BiSbSe3 (No. 8) | r2SCAN+D3(BJ) | electron effective mass: 0.13 m_e
CdPTe3 (No. 12), +2.4% (001) biaxial strain | PBE+D3(BJ) | electron effective mass: 0.35 m_e